Computed values

VASP (PBE, one k-point) predicts that vacancy–P in 3 µm of silicon, doped to 1.2e15 cm⁻³ has a position of the first defect level above the top of the valence band of 0.628 eV, a conduction band edge minus last level energy of 0.179 eV and a dark current density (log10) of -11.8 A/cm². VASP (PBE, full mesh) predicts that the Te–Sn complex in the 4 µm Si layer doped at 6.2×10¹⁴ cm⁻³ has a position of the first defect level above the top of the valence band of 0.551 eV, a conduction band edge minus last level energy of 0.334 eV and a dark current density (log10) of -17.3 A/cm². VASP (PBE, full mesh) gives the Te–Ga complex in the 1.9 µm Si layer doped at 2×10¹⁴ cm⁻³ a position of the first defect level above the top of the valence band of 0.878 eV, a conduction band edge minus last level energy of 0.276 eV and a dark current density (log10) of -20.3 A/cm².